Sr2Rh3PtGa4 (P-4m2) was studied in DFT-r2SCAN, where its shear modulus of elasticity equals 34.8 GPa, its E equals 94.3 GPa, its Poisson's coefficient ν equals 0.35, its density equals 8.35 g/cm³, its inverse volume compressibility equals 108 GPa and its A^U equals 0.17.
Al5Ni2Nb (I4/mmm, No. 139) was studied in DFT-r2SCAN, where its shear modulus of elasticity equals 97.7 GPa, its E equals 240 GPa, its Poisson's coefficient ν equals 0.23, its density equals 5.19 g/cm³, its inverse volume compressibility equals 149 GPa and its A^U equals 0.14.
Within DFT-r2SCAN, Co3Si4 (C2/m, No. 12) is found to have a shear modulus of elasticity of 77.4 GPa, an E of 202 GPa, a Poisson's coefficient ν of 0.30, a density of 5.54 g/cm³, an inverse volume compressibility of 171 GPa and an A^U of 0.43.
Within DFT-r2SCAN, NiMoB (Pnma, No. 62) is found to have a shear modulus of elasticity of 164 GPa, an E of 418 GPa, a Poisson's coefficient ν of 0.28, a density of 8.98 g/cm³, an inverse volume compressibility of 310 GPa and an A^U of 0.26.
Within DFT-r2SCAN, Ta4YC4 (I4/m, No. 87) is found to have a shear modulus of elasticity of 158 GPa, an E of 387 GPa, a Poisson's coefficient ν of 0.23, a density of 12.1 g/cm³, an inverse volume compressibility of 234 GPa and an A^U of 0.35.
Within DFT-r2SCAN, Eu2P3O10 (Cm, No. 8) is found to have a shear modulus of elasticity of 39.9 GPa, an E of 103 GPa, a Poisson's coefficient ν of 0.29, a density of 4.89 g/cm³, an inverse volume compressibility of 81.1 GPa and an A^U of 0.29.
Al4AuPtSr2 (Amm2, No. 38) was studied in DFT-r2SCAN, where its shear modulus of elasticity equals 38.5 GPa, its E equals 95.4 GPa, its Poisson's coefficient ν equals 0.24, its density equals 6.18 g/cm³, its inverse volume compressibility equals 58.1 GPa and its A^U equals 0.67.
Within DFT-r2SCAN, Ga3AgLa3 (C2/m, No. 12) is found to have a shear modulus of elasticity of 25.9 GPa, an E of 66.9 GPa, a Poisson's coefficient ν of 0.29, a density of 6.62 g/cm³, an inverse volume compressibility of 53.1 GPa and an A^U of 0.47.
Pd2Mg3Ca (P6/mmm, No. 191) was studied in DFT-r2SCAN, where its shear modulus of elasticity equals 30.3 GPa, its E equals 77.9 GPa, its Poisson's coefficient ν equals 0.28, its density equals 4.33 g/cm³, its inverse volume compressibility equals 58.7 GPa and its A^U equals 0.21.
Within DFT-r2SCAN, KNO2 (Cm, No. 8) is found to have a shear modulus of elasticity of 5.1 GPa, an E of 13.9 GPa, a Poisson's coefficient ν of 0.36, a density of 1.95 g/cm³, an inverse volume compressibility of 13.0 GPa and an A^U of 8.5. As measured, it has a density of 1.915 g/cm³ (monoclinic).
SrPd2In (Pmmn) was studied in DFT-r2SCAN, where its shear modulus of elasticity equals 21.5 GPa, its E equals 56.6 GPa, its Poisson's coefficient ν equals 0.32, its density equals 7.24 g/cm³, its inverse volume compressibility equals 50.1 GPa and its A^U equals 1.2.
Within DFT-r2SCAN, CrInZnSe4 (Imma, No. 74) is found to have a shear modulus of elasticity of 31.8 GPa, an E of 82.7 GPa, a Poisson's coefficient ν of 0.30, a density of 5.68 g/cm³, an inverse volume compressibility of 69.5 GPa and an A^U of 0.50.
Al2Ta3C (P4_132, No. 213) was studied in DFT-r2SCAN, where its shear modulus of elasticity equals 134 GPa, its E equals 334 GPa, its Poisson's coefficient ν equals 0.25, its density equals 11.5 g/cm³, its inverse volume compressibility equals 219 GPa and its A^U equals 0.07.
Within r2SCAN+rVV10, BiSnZr (P4/nmm, No. 129) is found to have a shear modulus of elasticity of 57.3 GPa, an E of 142 GPa, a Poisson's coefficient ν of 0.24, a density of 9.37 g/cm³, an inverse volume compressibility of 89.7 GPa and an A^U of 0.37.
Within r2SCAN+rVV10, CaBa2P2 (P2_1/c, No. 14) is found to have a shear modulus of elasticity of 14.8 GPa, an E of 39.0 GPa, a Poisson's coefficient ν of 0.32, a density of 3.78 g/cm³, an inverse volume compressibility of 35.9 GPa and an A^U of 0.42.
Zr2Pd2In (P4/mbm) was studied in DFT-r2SCAN, where its shear modulus of elasticity equals 52.5 GPa, its E equals 140 GPa, its Poisson's coefficient ν equals 0.33, its density equals 8.77 g/cm³, its inverse volume compressibility equals 139 GPa and its A^U equals 0.07.